Simulation summary

According to r²SCAN+rVV10 shifted to the HSE06 gap, C22H32Cl2Cu2N6O10 (space group #2) has a static index of refraction (electronic only) of 1.76, an ion-clamped dielectric constant of 3.08, a n at 589 nm of 1.80, a zero-frequency electronic birefringence Δn(0) of 0.288, an optical birefringence at 589 nm of 0.329 and a νd of 22. At the r²SCAN+rVV10 shifted to the HSE06 gap level, Rb2PtSeS (space group #44) shows a static index of refraction (electronic only) of 2.30, an ion-clamped dielectric constant of 5.29, a n at 589 nm of 2.46, a zero-frequency electronic birefringence Δn(0) of 0.590, an optical birefringence at 589 nm of 0.762 and a photon energy hν at the 1 per micron onset of direct absorption of 2.92 eV. According to r²SCAN shifted to the HSE06 gap, Sr2(SO3)(SO4) (space group #8) has a static index of refraction (electronic only) of 1.64, an ion-clamped dielectric constant of 2.70, a n at 589 nm of 1.66, a zero-frequency electronic birefringence Δn(0) of 0.064, an optical birefringence at 589 nm of 0.068 and a νd of 61. At the r²SCAN shifted to the HSE06 gap level, In2CrZr2S6 (space group C2/m) shows a static index of refraction (electronic only) of 3.35, an ion-clamped dielectric constant of 11.2, a n at 589 nm of 3.06, a zero-frequency electronic birefringence Δn(0) of 0.472, an optical birefringence at 589 nm of 0.689 and a photon energy hν at the 1 per micron onset of direct absorption of 1.02 eV. According to r²SCAN+rVV10 shifted to the HSE06 gap, C14H16CuF6N8O6S2 (space group #2) has a static index of refraction (electronic only) of 1.61, an ion-clamped dielectric constant of 2.59, a n at 589 nm of 1.63, a zero-frequency electronic birefringence Δn(0) of 0.102, an optical birefringence at 589 nm of 0.107 and a νd of 49. According to r²SCAN+rVV10 shifted to the HSE06 gap, C18H13NO4 (space group #2) has a static index of refraction (electronic only) of 1.81, an ion-clamped dielectric constant of 3.29, a n at 589 nm of 1.87, a zero-frequency electronic birefringence Δn(0) of 0.309, an optical birefringence at 589 nm of 0.346 and a νd of 20. At the r²SCAN+U shifted to the HSE06 gap level, LiCaCrF6 (space group #149) shows a static index of refraction (electronic only) of 1.47, an ion-clamped dielectric constant of 2.17, a n at 589 nm of 1.48, a zero-frequency electronic birefringence Δn(0) of 0.006, an optical birefringence at 589 nm of 0.006 and a νd of 80. According to r²SCAN+rVV10 shifted to the HSE06 gap, C16H18Br2N2Zn (space group #11) has a static index of refraction (electronic only) of 1.84, an ion-clamped dielectric constant of 3.38, a n at 589 nm of 1.96, a zero-frequency electronic birefringence Δn(0) of 0.461, an optical birefringence at 589 nm of 0.673 and a photon energy hν at the 1 per micron onset of direct absorption of 3.07 eV. According to r²SCAN shifted to the HSE06 gap, BaHAsO4·H2O (space group #61) has a static index of refraction (electronic only) of 1.64, an ion-clamped dielectric constant of 2.69, a n at 589 nm of 1.66, a zero-frequency electronic birefringence Δn(0) of 0.013, an optical birefringence at 589 nm of 0.013 and a νd of 61. Measurements on BaHAsO4(H2O) (phase not stated) find a refractive index of 1.635 (single value). According to r²SCAN shifted to the HSE06 gap, NaLiTcO4 (space group Cmcm) has a static index of refraction (electronic only) of 1.91, an ion-clamped dielectric constant of 3.64, a n at 589 nm of 1.96, a zero-frequency electronic birefringence Δn(0) of 0.132, an optical birefringence at 589 nm of 0.134 and a photon energy hν at the 1 per micron onset of direct absorption of 2.57 eV. At the r²SCAN+rVV10 shifted to the HSE06 gap level, K2IF (space group #129) shows a static index of refraction (electronic only) of 1.64, an ion-clamped dielectric constant of 2.70, a n at 589 nm of 1.67, a zero-frequency electronic birefringence Δn(0) of 0.014, an optical birefringence at 589 nm of 0.017 and a νd of 33. At the r²SCAN+rVV10 shifted to the HSE06 gap level, La4N2Te3 (space group #12) shows a static index of refraction (electronic only) of 2.78, an ion-clamped dielectric constant of 7.73, a n at 589 nm of 3.04, a zero-frequency electronic birefringence Δn(0) of 0.202, an optical birefringence at 589 nm of 0.601 and a photon energy hν at the 1 per micron onset of direct absorption of 1.91 eV. According to r²SCAN shifted to the HSE06 gap, TbDyO2(CN2) (space group #156) has a static index of refraction (electronic only) of 1.95, an ion-clamped dielectric constant of 3.82, a n at 589 nm of 1.99, a zero-frequency electronic birefringence Δn(0) of 0.320, an optical birefringence at 589 nm of 0.350 and a νd of 38. According to r²SCAN+rVV10 shifted to the HSE06 gap, B2 CaTe has a static index of refraction (electronic only) of 2.85, an ion-clamped dielectric constant of 8.13, a n at 589 nm of 3.51, a photon energy hν at the 1 per micron onset of direct absorption of 2.13 eV, a theoretical energy difference ΔE (absorption onset minus band gap) of 1.77 eV and a photon energy hν at the 10 per micron onset of direct absorption of 2.31 eV. According to r²SCAN shifted to the HSE06 gap, FrOsF6 (space group R-3) has a static index of refraction (electronic only) of 1.59, an ion-clamped dielectric constant of 2.51, a n at 589 nm of 1.60, a zero-frequency electronic birefringence Δn(0) of 0.012, an optical birefringence at 589 nm of 0.012 and a νd of 45. According to r²SCAN shifted to the HSE06 gap with spin–orbit coupling, Fr2PtH4 (space group I4/mmm) has a static index of refraction (electronic only) of 1.83, an ion-clamped dielectric constant of 3.36, a n at 589 nm of 1.90, a zero-frequency electronic birefringence Δn(0) of 0.005, an optical birefringence at 589 nm of 0.036 and a νd of 15. According to r²SCAN shifted to the HSE06 gap, Ba3MoO6 (space group #148) has a static index of refraction (electronic only) of 2.05, an ion-clamped dielectric constant of 4.21, a n at 589 nm of 2.13, a zero-frequency electronic birefringence Δn(0) of 0.026, an optical birefringence at 589 nm of 0.028 and a νd of 18. At the r²SCAN+U+rVV10 shifted to the HSE06 gap level, Co9FeO20 (space group P-1) shows a static index of refraction (electronic only) of 2.90, an ion-clamped dielectric constant of 8.38, a n at 589 nm of 3.18, a zero-frequency electronic birefringence Δn(0) of 0.880, an optical birefringence at 589 nm of 0.914 and a photon energy hν at the 1 per micron onset of direct absorption of 1.74 eV. At the r²SCAN+U shifted to the HSE06 gap level, AgCoPO4 (space group #2) shows a static index of refraction (electronic only) of 1.84, an ion-clamped dielectric constant of 3.39, a n at 589 nm of 1.87, a zero-frequency electronic birefringence Δn(0) of 0.027, an optical birefringence at 589 nm of 0.030 and a νd of 42. At the r²SCAN+rVV10 shifted to the HSE06 gap level, Fr2H2Po (space group #15) shows a static index of refraction (electronic only) of 2.08, an ion-clamped dielectric constant of 4.34, a n at 589 nm of 2.27, a zero-frequency electronic birefringence Δn(0) of 0.021, an optical birefringence at 589 nm of 0.029 and a νd of 6.5. At the r²SCAN+U shifted to the HSE06 gap level, FeAlF5 (space group #71) shows a static index of refraction (electronic only) of 1.44, an ion-clamped dielectric constant of 2.06, a n at 589 nm of 1.44, a zero-frequency electronic birefringence Δn(0) of 0.002, an optical birefringence at 589 nm of 0.002 and a νd of 91. According to r²SCAN+rVV10 shifted to the HSE06 gap, C10H16B2N2O2 (space group #15) has a static index of refraction (electronic only) of 1.71, an ion-clamped dielectric constant of 2.91, a n at 589 nm of 1.75, a zero-frequency electronic birefringence Δn(0) of 0.300, an optical birefringence at 589 nm of 0.342 and a νd of 25. At the r²SCAN shifted to the HSE06 gap level, PbAc3Ga5O14 (space group #150) shows a static index of refraction (electronic only) of 1.91, an ion-clamped dielectric constant of 3.65, a n at 589 nm of 1.95, a zero-frequency electronic birefringence Δn(0) of 0.023, an optical birefringence at 589 nm of 0.023 and a νd of 33. At the r²SCAN+rVV10 shifted to the HSE06 gap level, Rb2HgSe2 (space group #72) shows a static index of refraction (electronic only) of 2.20, an ion-clamped dielectric constant of 4.86, a n at 589 nm of 2.46, a zero-frequency electronic birefringence Δn(0) of 0.135, an optical birefringence at 589 nm of 0.143 and a photon energy hν at the 1 per micron onset of direct absorption of 2.26 eV.